{"formula": "indium bismuth selenide (InBi4Se7)", "sg": "No. 164", "case": "biaxially strained by -2% in the (0001) plane", "xc": "r2SCAN+D3(BJ)", "perpendicular strain ε_⊥ along the (0001) normal [%]": 2.292}
{"formula": "Li6PO5Br", "sg": "No. 216", "case": "biaxially strained by +1.5% in the (001) plane", "xc": "HSE", "conduction-band effective mass [mₑ]": 0.54}
{"formula": "hafnium zirconium titanium phosphide (Hf6ZrTiP2)", "sg": "No. 123", "xc": "r²SCAN", "ΔE_f [eV atom⁻¹]": -0.25}
{"formula": "TlZnSbBr6", "sg": "No. 149", "xc": "PET-OMAD-S (machine-learned potential)", "remark": "without LO-TO splitting", "maximum zone-center phonon frequency (no LO-TO splitting) [cm⁻¹]": 177}
{"formula": "Ni2AgIr4 intermetallic", "sg": "No. 44", "xc": "r²SCAN", "electronic density of states near the Fermi level (within about 0.2 eV) [states/eV per atom]": 1.118}
{"formula": "calcium lead telluride (CaPbTe2)", "sg": "No. 123", "case": "cell parameters taken from CaSnTe2", "xc": "PET-MAD-S 1.6 (machine-learned potential)", "B_0 [GPa]": 48}
{"formula": "Co3Pt", "sg": "I4/mmm", "xc": "MEAM (force field)", "V/N [Å³ per atom]": 12.5}
{"formula": "ZrHgS2", "sg": "R-3m", "xc": "vdW-DF-cx", "V/N [Å³ per atom]": 22.4}
{"formula": "VZnCd2In3 intermetallic", "sg": "No. 12", "xc": "GGA-PBEsol", "mass per unit volume [g/cm^3]": 7.921, "avg. NN distance r_NN [Å]": 2.902, "lattice constant a [Å]": 9.998, "lattice parameter b [Å]": 5.902, "c [Å]": 5.919, "interaxial angle β in the conventional cell [deg]": 124.6}
{"formula": "B2 SnTe", "xc": "r²SCAN", "electronic density of states near the Fermi level (within about 0.2 eV) [states/eV per atom]": 0.657, "Fermi-surface average of v_F [10⁵ m/s]": 7.451}
{"formula": "lithium silicide (Li8Si)", "sg": "No. 139", "xc": "r²SCAN", "remark": "doubtful", "V/N [Å³ per atom]": 17.3}
{"formula": "VFeCoGa intermetallic", "sg": "No. 216", "case": "-1.6% uniaxial deformation along [001]", "xc": "PBEsol+DMFT", "highest long-lived on-site d-electron moment in the paramagnetic (PM) phase [μB]": 0.546, "maximum instantaneous local moment of a d shell [μB]": 1.778, "quasiparticle mass enhancement": 1.766}
{"formula": "Cd2HfTiO6", "sg": "R3", "case": "+3% uniaxial strain along [0001]", "xc": "DSH", "theoretical minimum direct band gap [eV]": 5.309}
{"formula": "Al8PAs5Sb2", "sg": "No. 160", "case": "biaxially strained by -1% in the (11-20) plane", "xc": "GGA-PBEsol", "remark": "doubtful: the gap is so narrow that the bands may be inverted", "orientationally averaged effective hole mass (harmonic average) [mₑ]": 0.273}
{"formula": "magnesium mercury zinc telluride (MgHg2ZnTe4)", "sg": "No. 115", "xc": "GGA-PBEsol", "C13 [GPa]": 35.81, "C33 [GPa]": 53.77, "C44 [GPa]": 19.62, "Hill-averaged Poisson ratio": 0.343, "longitudinal sound speed in the polycrystalline material [km/s]": 3.107, "polycrystalline transverse sound velocity [km/s]": 1.520}
{"formula": "molybdenum fluoride (MoF6)", "sg": "No. 162", "case": "cell parameters taken from ReF6", "xc": "rev-vdW-DF2", "theoretical minimum direct band gap [eV]": 4.010}
{"formula": "Ce2Ag2O2TeS", "sg": "Imma", "xc": "HSEsol", "maximum local spin moment [μB]": 0.958}
{"formula": "AgC4N3", "sg": "No. 46", "case": "biaxially strained by -0.8% in the (010) plane", "xc": "r2SCAN+D3(BJ)", "longest Ag–X distance (X = first-shell neighbor) [Å]": 2.229, "perpendicular strain ε_⊥ along the (010) normal [%]": 1.804}
{"formula": "zirconium chromium aluminum carbide (ZrCr2AlC2)", "sg": "No. 194", "xc": "AM05", "magnetic moment [μB per atom]": 0.48}
{"formula": "C24H15F6O8PS8", "sg": "No. 2", "xc": "rVV10", "ΔE_f [eV atom⁻¹]": -0.52}
{"formula": "BaTiF6", "sg": "R-3m", "xc": "HSE", "theoretical minimum direct band gap [eV]": 6.746}
{"formula": "Cu2SiSe3", "sg": "No. 14", "case": "biaxially strained by +0.75% in the (001) plane", "xc": "r²SCAN", "remark": "doubtful: the k-points may have missed a band edge, or a crossing of bands", "conduction-band effective mass [mₑ]": 0.17}
{"formula": "In3AsSb2", "sg": "No. 164", "case": "P-3m1 chemical order, 17% hetero-pairs", "xc": "MS-PBEl", "electronic density of states near the Fermi level (within about 0.4 eV) [states/eV per atom]": 0.521}
{"formula": "chalcopyrite ZnSiP2", "case": "under biaxial strain of -2.4% in the (110) plane, other dimensions fixed", "xc": "GLLB-SC", "orientationally averaged effective hole mass (harmonic average) [mₑ]": 0.317, "measured": "unstrained ZnSiP2 (I-42d): hole mass = 0.4 m_e"}